Calculated properties

Task: estimate the DFT-PBE result for a sheet of BAs (remark: without LO-TO splitting).
Answer: highest-frequency Γ mode without LO–TO splitting 815 cm⁻¹

Q: What does SevenNet-l3i5 (machine-learned potential) give for a nanosheet of LiScCl4 (remark: without LO-TO splitting)?
A: The highest-frequency Γ mode without LO–TO splitting is 363 cm⁻¹.

Task: estimate the DFT-r2SCAN result for 4H-copper (remark: without LO-TO splitting).
Answer: highest-frequency Γ mode without LO–TO splitting 259 cm⁻¹

Q: What does CHGNet 0.3.0 (machine-learned potential) give for a nanosheet of ordered HfS0.5Se1.5 (+1.5% in-plane biaxial strain) (remark: without LO-TO splitting)?
A: The highest-frequency Γ mode without LO–TO splitting is 236 cm⁻¹.